First-principles data

## gaseous Rh(OAc)⁻, quartet, anion of: (acetato)rhodium
ωB97M-V//ωB97X-D3(BJ) results
remark: the doublet is spin-contaminated, so the true gap may differ much; a ground state's spin is unsure
electronic energy of the doublet relative to the quartet: 0.01 eV